DFT results

r2SCAN+rVV10 predicts that the tetragonal ZrO2 (101)/orthorhombic Al2TiO5 (010) interface has a work of separation of 1.76 J/m², a shortest distance across of 1.82 Å and an interface dipole of -0.76 eV.
r2SCAN+rVV10 predicts that the pyrochlore Bi2Ir2O7 (111)/ε-GaSe (0001) interface (remark: this method failed a lab check: work of separation) has a work of separation of 0.79 J/m².